Calculated properties

Compound, Symmetry, Case, Functional, Mean transverse normal strain [%]
hexagonal LiTaF3, No. 194, uniaxial [1-100] strain of -1.6%, DFT (PBEsol), 0.724